Calculated properties

## clean a-HfO₂ surface, tricarbonyl(trimethylenemethane)ruthenium adsorbed on a full inhibitor layer of (dimethylamino)trimethylsilane (bound by SiMe3(NMe2) → SiC3H9* + C2H6N*; 0.8 per nm²), 1.19 nm² supercell
HSE06-D3(BJ)//r²SCAN+rVV10 results
remark: not checked against measurements; one patch of a glass that a learned potential made
molecular E_ads, negative for exothermic adsorption: -1.12 eV

## bare Cu(111) slab, reaction [C6H6N]* + TiI4 → I* + [C6H6N]TiI3 at a full inhibitor layer of aniline (bound by aniline → C6H6N* + ½ H2; 5.4 per nm²), 1.48 nm² supercell
rev-vdW-DF2//r²SCAN+rVV10 results
remark: not checked against measurements; a lower path may exist; from a constrained structure, not a true saddle
transition-state energy referenced to the reactants at infinite separation: 5.92 eV
ETS − EIS, with the adsorbed state as initial state (IS): 6.36 eV